Calculated properties

1. In3Te4 (space group R-3m), +1.5% uniaxial strain along [0001]: TM electronic density of states near the Fermi level (within about 0.2 eV) 0.206 states/eV per atom
2. Ni4CoHf (space group F-43m): DFT-PBEsol electronic density of states near the Fermi level (within about 0.2 eV) 1.298 states/eV per atom, degree of spin polarisation around EF -58.64 %, largest local spin magnetic moment μ_spin 1.615 μ_B
3. Ga3Y (space group Pm-3m), -3% biaxial strain in the (001) plane, other dimensions held: LAK electronic density of states near the Fermi level (within about 0.2 eV) 0.387 states/eV per atom
4. CrRb3S4 (space group I-43m), on the lattice of Rb3CrSe4: DFT-r2SCAN electronic density of states near the Fermi level (within about 0.2 eV) 0.568 states/eV per atom, degree of spin polarisation around EF 100 %, largest local spin magnetic moment μ_spin 1.189 μ_B
5. Al4Ni2IrRu (space group Pmm2), +2.25% biaxial strain in the (001) plane, other dimensions held: TPSS electronic density of states near the Fermi level (within about 0.2 eV) 0.447 states/eV per atom
6. CuPdHf (space group I4mm), -1% biaxial strain in the (110) plane: DFT-r2SCAN electronic density of states near the Fermi level (within about 0.2 eV) 0.355 states/eV per atom, ⟨vF⟩ 5.387 10⁵ m/s, total energy per atom referenced to zero strain 3.731 meV per atom, average in-plane stress (σxx + σyy)/2 (tensile > 0) -3.834 GPa
7. AuW3 (space group Pm-3n), +1.6% uniaxial strain along [111]: DFT-r2SCAN (remark: doubtful) electronic density of states near the Fermi level (within about 0.2 eV) 0.592 states/eV per atom
8. TiSiGe (space group Fdd2): DFT-PBEsol electronic density of states near the Fermi level (within about 0.2 eV) 0.367 states/eV per atom